We ran MACE-MPA-0 (machine-learned potential) on Na2S2Se2SiZn (C2) and found that its shear modulus (Hill average) is 13.25 GPa, its Young's modulus (Hill average) is 34.51 GPa, its Poisson's ratio (Hill average) is 0.302, its longitudinal speed of sound in a polycrystal is 3.854 km/s, its transverse speed of sound in a polycrystal is 2.053 km/s and its elastic Debye temperature is 237.2 K.
We ran SevenNet-l3i5 (machine-learned potential) on Mg3Zr2 (R-3m) and found that its shear modulus (Hill average) is 14.85 GPa, its Young's modulus (Hill average) is 40.22 GPa, its elastic constant C11 is 63.73 GPa, its elastic constant C12 is 41.95 GPa, its elastic constant C13 is 25.38 GPa and its elastic constant C33 is 102.1 GPa.
We ran PET-OMat-S (machine-learned potential) on Cd7MgS8 (P3m1) and found that its shear modulus (Hill average) is 17.63 GPa, its Young's modulus (Hill average) is 47.63 GPa, its elastic constant C11 is 77.99 GPa, its elastic constant C12 is 44.24 GPa, its elastic constant C13 is 37.31 GPa and its elastic constant C33 is 85.43 GPa.
We ran PBEsol on AgAl2NaS2Te2 (C2) and found that its shear modulus (Hill average) is 15.43 GPa, its Young's modulus (Hill average) is 40.63 GPa, its highest zone-centre vibration of the computed cell is 424.1 cm⁻¹, its Poisson's ratio (Hill average) is 0.317, its longitudinal speed of sound in a polycrystal is 3.743 km/s and its transverse speed of sound in a polycrystal is 1.940 km/s.
We ran PET-MAD-S 1.6 (machine-learned potential) on Al3Cu2Mo (P4/mmm) and found that its shear modulus (Hill average) is 54.78 GPa, its Young's modulus (Hill average) is 145.2 GPa, its elastic constant C11 is 212.3 GPa, its elastic constant C12 is 94.87 GPa, its elastic constant C13 is 123.2 GPa and its elastic constant C33 is 148.6 GPa.
We ran MACE-MPA-0 (machine-learned potential) on InO6SbTe (P312) and found that its shear modulus (Hill average) is 29.98 GPa, its Young's modulus (Hill average) is 78.61 GPa, its elastic constant C11 is 185.4 GPa, its elastic constant C12 is 91.64 GPa, its elastic constant C13 is 40.46 GPa and its elastic constant C33 is 54.71 GPa.
We ran SevenNet-0 (machine-learned potential) on BaNaNb2O6 (P4/mmm) and found that its shear modulus (Hill average) is 83.69 GPa, its Young's modulus (Hill average) is 215.5 GPa, its elastic constant C11 is 276.1 GPa, its elastic constant C12 is 139.2 GPa, its elastic constant C13 is 91.76 GPa and its elastic constant C33 is 322.9 GPa.
When Br3Cl4IN4 (P-1) is calculated with PET-OMat-S+D3(BJ) (machine-learned potential), the shear modulus (Hill average) is 3.04 GPa, the Young's modulus (Hill average) is 7.75 GPa, the highest zone-centre vibration of the computed cell is 2427 cm⁻¹, the energy of mixing from NBrCl and NICl in the P-1 structure is 0.688 meV/atom and the Poisson's ratio (Hill average) is 0.276.
When Hg3Se4Te2Zn3 (Cm) is calculated with PBEsol, the shear modulus (Hill average) is 18.35 GPa, the Young's modulus (Hill average) is 49.24 GPa, the Poisson's ratio (Hill average) is 0.342, the longitudinal speed of sound in a polycrystal is 3.320 km/s, the transverse speed of sound in a polycrystal is 1.627 km/s and the elastic Debye temperature is 180.6 K.
When RbTaO3 (Cmmm) is calculated with PBEsol, the shear modulus (Hill average) is 72.91 GPa, the Young's modulus (Hill average) is 187.4 GPa, the Poisson's ratio (Hill average) is 0.285, the longitudinal speed of sound in a polycrystal is 5.658 km/s and the transverse speed of sound in a polycrystal is 3.102 km/s.
We ran PET-MAD-S 1.6+D3(BJ) (machine-learned potential) on BrClGaI (P21/m) and found that its shear modulus (Hill average) is 3.96 GPa, its Young's modulus (Hill average) is 10.05 GPa and its Poisson's ratio (Hill average) is 0.269.
When AgGe2PdY (I-4m2) is calculated with MACE-MPA-0 (machine-learned potential), the shear modulus (Hill average) is 31.81 GPa, the Young's modulus (Hill average) is 85.71 GPa, the elastic constant C11 is 126.2 GPa, the elastic constant C12 is 66.36 GPa, the elastic constant C13 is 78.61 GPa and the elastic constant C33 is 148.2 GPa.
When AlN6Sc5 (P2/m) is calculated with PET-OMAD-S (machine-learned potential), the shear modulus (Hill average) is 157.9 GPa, the Young's modulus (Hill average) is 377.2 GPa, the Poisson's ratio (Hill average) is 0.195, the longitudinal speed of sound in a polycrystal is 9.787 km/s, the transverse speed of sound in a polycrystal is 6.027 km/s and the elastic Debye temperature is 898.7 K.
When potassium tetrachloropalladate(II) (P4/mmm) is calculated with r2SCAN, the shear modulus (Hill average) is 9.18 GPa, the Young's modulus (Hill average) is 23.00 GPa, the elastic constant C11 is 33.60 GPa, the elastic constant C12 is 5.88 GPa and the elastic constant C13 is 8.54 GPa.
We ran r2SCAN on GaNbO4 (C2/m) and found that its shear modulus (Hill average) is 67.01 GPa, its Young's modulus (Hill average) is 179.8 GPa, its Poisson's ratio (Hill average) is 0.342, its longitudinal speed of sound in a polycrystal is 7.448 km/s and its transverse speed of sound in a polycrystal is 3.653 km/s.
When Li5Ag (P-62m) is calculated with MACE-MPA-0 (machine-learned potential), the shear modulus (Hill average) is 9.21 GPa, the Young's modulus (Hill average) is 23.95 GPa, the elastic constant C11 is 31.50 GPa, the elastic constant C12 is 18.86 GPa, the elastic constant C13 is 7.70 GPa and the elastic constant C33 is 48.73 GPa.
When lithium rubidium sulfate (F-43m) is calculated with vdW-DF2, the shear modulus (Hill average) is 18.36 GPa, the Young's modulus (Hill average) is 48.16 GPa, the elastic constant C11 is 56.87 GPa, the elastic constant C12 is 35.46 GPa and the elastic constant C44 is 26.35 GPa.
We ran PET-OMAD-S (machine-learned potential) on Mo4IrRh3 (I4/mmm) and found that its shear modulus (Hill average) is 147.8 GPa, its Young's modulus (Hill average) is 374.8 GPa, its highest zone-centre vibration of the computed cell is 221.8 cm⁻¹, its energy of mixing from MoIr and MoRh in the P4/mmm structure is -3.941 meV/atom, its Poisson's ratio (Hill average) is 0.267 and its longitudinal speed of sound in a polycrystal is 6.025 km/s.
We ran PBEsol on CaGeS2 (Pm) and found that its shear modulus (Hill average) is 26.56 GPa, its Young's modulus (Hill average) is 67.86 GPa, its Poisson's ratio (Hill average) is 0.277, its longitudinal speed of sound in a polycrystal is 5.020 km/s and its transverse speed of sound in a polycrystal is 2.787 km/s.
We ran PET-OMat-S (machine-learned potential) on Hg2MgS3TeZn (Cm) and found that its shear modulus (Hill average) is 18.04 GPa, its Young's modulus (Hill average) is 48.12 GPa, its highest zone-centre vibration of the computed cell is 319.4 cm⁻¹, its energy of mixing from MgHg2ZnS4 and MgHg2ZnTe4 in the I-42m structure is 22.04 meV/atom, its Poisson's ratio (Hill average) is 0.334 and its longitudinal speed of sound in a polycrystal is 3.590 km/s.
When Ge3Pd3Ti2W (Amm2) is calculated with PET-OMAD-S (machine-learned potential), the shear modulus (Hill average) is 60.76 GPa, the Young's modulus (Hill average) is 163.4 GPa, the Poisson's ratio (Hill average) is 0.345, the longitudinal speed of sound in a polycrystal is 5.069 km/s, the transverse speed of sound in a polycrystal is 2.468 km/s and the elastic Debye temperature is 334.0 K.
We ran PET-OMAD-S (machine-learned potential) on CaMgSi (Pnma) and found that its shear modulus (Hill average) is 39.29 GPa, its Young's modulus (Hill average) is 93.47 GPa, its Poisson's ratio (Hill average) is 0.190, its longitudinal speed of sound in a polycrystal is 6.679 km/s, its transverse speed of sound in a polycrystal is 4.134 km/s and its elastic Debye temperature is 482.4 K.
We ran PET-MAD-S 1.6+D3(BJ) (machine-learned potential) on Br5CaClLi2Mg (P1) and found that its shear modulus (Hill average) is 15.10 GPa, its Young's modulus (Hill average) is 38.51 GPa, its highest zone-centre vibration of the computed cell is 296.9 cm⁻¹, its energy of mixing from Li2CaMgCl6 and Li2CaMgBr6 in the R3 structure is 0.469 meV/atom, its Poisson's ratio (Hill average) is 0.276 and its longitudinal speed of sound in a polycrystal is 3.753 km/s.
We ran PET-MAD-S 1.6 (machine-learned potential) on ScY2AlN4 (R-3m) and found that its shear modulus (Hill average) is 110.9 GPa, its Young's modulus (Hill average) is 274.8 GPa, its elastic constant C11 is 321.5 GPa, its elastic constant C12 is 116.9 GPa, its elastic constant C13 is 79.13 GPa and its elastic constant C33 is 386.1 GPa.